Computed values

r²SCAN+rVV10 gives the reaction Mg-O + HF → Mg-F + H-O of one molecule with one Mg-O bond in amorphous phase of CaMgSi2O6 (representative site with a 2.14 Å Mg–O bond, target Mg bound to 4 O, leaving O bound to 1 Si and 3 Mg inclined at 88°, 116° and 133° to the bond, post-reaction) (remark: a learned potential made the glass; other bonds change too; the molecule falls apart with no barrier) a Bader charge of the attacked Mg of 1.70 e, a Bader charge of the leaving O of -1.53 e, a Bader charge of the molecule's F of -0.87 e and a Bader charge of the transferred H of 0.66 e.